Task: estimate the TM result for a neutral O vacancy defect (site 3 of 3) in Sc5CO5 (C2/m) (33-atom cell).
Answer: density of states within about 0.4 eV of the Fermi level 0.202 states/eV per atom

Task: estimate the AM05 result for TaWAl6 (Cmmm).
Answer: density of states within about 0.4 eV of the Fermi level 0.383 states/eV per atom

Q: What does PBEsol give for a substitutional Cu impurity at the Ag site (site 1 of 2) in Pt5Ag3 (C2/m) (1 in 9)?
A: The density of states within about 0.4 eV of the Fermi level is 0.938 states/eV per atom.

Task: estimate the optPBE-vdW result for Na2MgIrO4 (P2/m).
Answer: density of states within about 0.4 eV of the Fermi level 0.448 states/eV per atom, spin polarisation near the Fermi level -27.40 % and largest spin moment on one atom 0.472 μB

Q: What does PBEsol+SOC give for ScNi4Au (F-43m)?
A: The density of states within about 0.4 eV of the Fermi level is 1.160 states/eV per atom.

Task: estimate the SCAN+rVV10 result for a neutral Rh vacancy defect in Mg3RhAg (Cmcm) (30-atom cell).
Answer: density of states within about 0.4 eV of the Fermi level 0.367 states/eV per atom

Q: What does LDA give for cobalt monoboride (Cmcm)?
A: The density of states within about 0.4 eV of the Fermi level is 0.463 states/eV per atom.

Q: What does PBEsol give for a substitutional Si impurity at the Al site in L21 Co2FeAl (1 in 8) (remark: doubtful)?
A: The density of states within about 0.4 eV of the Fermi level is 0.511 states/eV per atom and the spin polarisation near the Fermi level is -18.58 %.

Task: estimate the PBEsol result for neutral antisite Pt on the Y sublattice in YPt2Zn (P4/mmm) (32-atom cell).
Answer: density of states within about 0.4 eV of the Fermi level 0.304 states/eV per atom

Task: estimate the BEEF-vdW result for a neutral P vacancy defect (next to 1 Au, 1 P and 2 Pd) in Pd3AuP8 (R-3) (24-atom cell).
Answer: density of states within about 0.4 eV of the Fermi level 0.311 states/eV per atom

Q: What does rSCAN give for a substitutional In impurity at the Hf site in dihafnium sulfide (P6_3/mmc) (1 in 16)?
A: The density of states within about 0.4 eV of the Fermi level is 0.360 states/eV per atom.

Task: estimate the HSEsol result for a neutral Rh-on-Mg antisite in MgRh2Zn (P4/mmm) (32-atom cell).
Answer: density of states within about 0.4 eV of the Fermi level 0.425 states/eV per atom

Q: What does r2SCAN-L give for S substituting for B in Mg2B (C2/m) (1 in 18)?
A: The density of states within about 0.4 eV of the Fermi level is 0.296 states/eV per atom.

Q: What does HSE06 give for a substitutional In impurity at the Hg site in Ba2Hg (I4/mmm) (1 in 9)?
A: The density of states within about 0.4 eV of the Fermi level is 0.799 states/eV per atom.

Task: estimate the BEEF-vdW result for a substitutional In impurity at the Al site (site 1 of 5) in NiAg4Al5 (Pm) (1 in 20).
Answer: density of states within about 0.4 eV of the Fermi level 0.310 states/eV per atom

Q: What does rVV10 give for a substitutional P impurity at the S site in HfTiS2Se2 (C2/m) (1 in 12)?
A: The density of states within about 0.4 eV of the Fermi level is 0.208 states/eV per atom.

Q: What does AM05 give for a substitutional Sc impurity at the Hf site in HfTaB4 (P6/mmm) (1 in 4)?
A: The density of states within about 0.4 eV of the Fermi level is 0.205 states/eV per atom.

Q: What does optB88-vdW give for a substitutional Al impurity at the Si site (5-fold site) in SrNiSi3 (I4mm) (1 in 27)?
A: The density of states within about 0.4 eV of the Fermi level is 0.334 states/eV per atom.

Q: What does PBEsol give for Sc5Ag4Sn (P4/mmm)?
A: The density of states within about 0.4 eV of the Fermi level is 0.988 states/eV per atom.

Task: estimate the HSE06 result for a substitutional Pb impurity at the In site in Ge2BiInTe5 (P3m1) (1 in 4).
Answer: density of states within about 0.4 eV of the Fermi level 0.174 states/eV per atom

Task: estimate the BEEF-vdW result for Sc4Hf4CoIr3Cu4 (P-43m).
Answer: density of states within about 0.4 eV of the Fermi level 0.714 states/eV per atom

Q: What does PBEsol give for V substituting for Nb in NbS (P-3m1) (1 in 18)?
A: The density of states within about 0.4 eV of the Fermi level is 0.628 states/eV per atom.

Task: estimate the MS-B86bl result for a neutral Nb vacancy in NbMo3 (P4/mmm) (32-atom cell).
Answer: density of states within about 0.4 eV of the Fermi level 0.674 states/eV per atom

Q: What does HSE06 give for Nb9NiPt17 (Imm2)?
A: The density of states within about 0.4 eV of the Fermi level is 0.447 states/eV per atom.

Task: estimate the r2SCAN result for Mo2AsP (Pmc2_1).
Answer: density of states within about 0.4 eV of the Fermi level 0.578 states/eV per atom, shear modulus (Hill average) 100.3 GPa, Young's modulus (Hill average) 255.0 GPa, energy of mixing from MoAs and MoP in the Pnma structure 21.64 meV/atom, Poisson's ratio (Hill average) 0.271 and longitudinal speed of sound in a polycrystal 6.310 km/s

Q: What does GAM give for a substitutional Cd impurity at the Zn site in Sc4AgZn (P4/mmm) (1 in 4)?
A: The density of states within about 0.4 eV of the Fermi level is 1.431 states/eV per atom.

Task: estimate the BEEF-vdW result for a neutral Ti interstitial in Ti3AgS6 (P-31c) (40-atom cell).
Answer: density of states within about 0.4 eV of the Fermi level 0.604 states/eV per atom

Task: estimate the PBEsol result for a substitutional Ge impurity at the Al site (next to 4 Ag and 8 Al) in Ag6Al5 (Cm) (1 in 15).
Answer: density of states within about 0.4 eV of the Fermi level 0.317 states/eV per atom

Q: What does r2SCAN+rVV10 give for a neutral Mn vacancy defect in NbMnRh6 (P4/mmm) (32-atom cell)?
A: The density of states within about 0.4 eV of the Fermi level is 0.919 states/eV per atom, the spin polarisation near the Fermi level is 8.26 %, the net spin moment of the cell is 11.69 μB and the largest spin moment on one atom is 3.969 μB.

Task: estimate the optPBE-vdW result for Nb8MnReMo2 (C2/m).
Answer: density of states within about 0.4 eV of the Fermi level 0.682 states/eV per atom

Q: What does PBEsol give for MnFeNi6 (P4/mmm)?
A: The density of states within about 0.4 eV of the Fermi level is 0.862 states/eV per atom, the spin polarisation near the Fermi level is -15.54 % and the largest spin moment on one atom is 3.205 μB.

Q: What does PBEsol give for a neutral Ti vacancy defect (site 2 of 4) in ZrTi7N8 (Cmmm) (32-atom cell)?
A: The density of states within about 0.4 eV of the Fermi level is 0.372 states/eV per atom.